{"formula": "Bi2Ge2Se5", "sg": "P-3m1", "case": "orbitals: Bi Ge Se", "xc": "r2SCAN+rVV10", "proportion of selenium p states at the top of the valence band of a free-standing single layer [%]": 68, "monolayer CBM Bi(s) fraction [%]": 1, "monolayer CBM Bi(p) fraction [%]": 24, "monolayer CBM Ge(s) fraction [%]": 0.00, "monolayer CBM Ge(p) fraction [%]": 49, "monolayer CBM Se(s) fraction [%]": 21}